Crystal, System, Method, Remark, Φ_coated − Φ_uncoated [eV]
unmodified copper (111), "ordered monolayer of the amine C10H6F17N (R-NH2 → RNH2*, R = 1H,1H,2H,2H-perfluorodecyl), 3.04 molecules per square nanometre, with 1 in the computational cell", rev-vdW-DF2, this kind of calculation missed its lab check; such changes were mostly too negative, -1.20